Ni₈IrPt₂ [P1̄] | r²SCAN + spin-orbit coupling | orbital moments (spins along [0.08 1 0.26], Ir): 0.118 μB | orbital moments (spins along [0.08 1 0.26], Pt): 0.113 μB | orbital moments (spins along [1 −0.03 0.24], Ir): 0.108 μB | orbital moments (spins along [1 −0.03 0.24], Pt): 0.112 μB
BaMnZnP [P4/nmm] | r²SCAN + spin-orbit coupling | magnetic anisotropy constant: 0.19 MJ/m³ | magnetic anisotropy energy: 0.11 meV per magnetic atom
alpha-Dy | r²SCAN+rVV10 | lattice constant a: 3.578 Å | lattice constant c: 5.709 Å [observed: a = 3.59, c = 5.651 Å (hcp)]
LaHfIr₂Al [I4̄m2] | r²SCAN | quadrupole coupling size (Hf): 1079 MHz | highest NQR line (Hf): 231 MHz | field gradient Vzz (Ir): -29.8 ×10²¹ V/m² | field gradient's asymmetry (Ir): 0.77 | quadrupole coupling size (Ir): 588 MHz | highest NQR line (Ir): 322 MHz
KNa₂AuS₂ [Pnnm] | r²SCAN+rVV10 | field gradient Vzz (Au): -56.0 ×10²¹ V/m² | field gradient's asymmetry (Au): 0.01 | quadrupole coupling size (Au): 740 MHz | highest NQR line (Au): 370 MHz
Ba₂CdB₆O₁₂ [R3̄], temp. 300 K | r²SCAN | lattice thermal conductivity in 100 nm grains: 2.0 W/(m K) | heat capacity weighted anharmonic linewidth percent of frequency: 2.6
Rb2HgPaCl6 [R3] | r²SCAN+rVV10 | field gradient Vzz (Hg): 1.95 ×10²¹ V/m² | field gradient's asymmetry (Hg): 0.00 | quadrupole coupling size (Hg): 18.3 MHz | highest NQR line (Hg): 9.14 MHz
Ca2Ir2Si2C [C2/m] | r²SCAN | quadrupole coupling size (Ir): 277 MHz | highest NQR line (Ir): 142 MHz | field gradient's asymmetry (Si): 0.27
Nb4FeP [P4/mcc] | r²SCAN + spin-orbit coupling | orbital moments (spins along c, Nb): -0.011 μB
SrAu6Ge [R-3m], 197Au Mössbauer spectrum | r²SCAN | quadrupole splitting (Au): -1.71 mm/s | field gradient Vzz (Au): -16.1 ×10²¹ V/m² | field gradient's asymmetry (Au): 0.05
Pd₄PtAu [P4/mmm] | r²SCAN + spin-orbit coupling | magnetic anisotropy constant: 4.34 MJ/m³ | magnetic anisotropy energy: 0.84 meV per magnetic atom | bound on the energy product: 9 kJ/m³
zinc-blende GaSb [F-43m], Sb on Ga's site | DD-RSH-CAM | zero phonon line (electron capture at charge +2): 0.60 eV | relaxation energy (electron capture at charge +2): 0.12 eV | mean phonon energy (electron capture at charge +2): 19 meV | emission peak if radiative (electron capture at charge +2): 0.49 eV | emission width at 300 K (electron capture at charge +2): 0.19 eV
RbZn₂(HPO₄)(PO₄) [P1̄], point defect V_H | r²SCAN with HSE06 band edges | transition level above valence band (+1/0): 0.64 eV | transition level below conduction band (+1/0): 5.31 eV | transition level above valence band (0/-1): 1.71 eV | transition level below conduction band (0/-1): 4.25 eV
Y₂ScAu [Imm2], recoil-free γ-ray resonance absorption by gold-197 | r²SCAN | quadrupole splitting (Au): -1.66 mm/s | field gradient Vzz (Au): -15.4 ×10²¹ V/m² | field gradient's asymmetry (Au): 0.31
Ga2SbAs [I-42d], As vacancy | HSE06 | transition level above valence band (+1/-1): 0.41 eV | transition level below conduction band (+1/-1): 0.66 eV
Ba₂LaTaO₆ [C2/m], point defect Gd_La, at the allowed chemical potentials that minimize its formation energy | r²SCAN with HSE06 band edges (remark: further charges may be stable) | formation energy with Fermi level in mid gap: 0.15 eV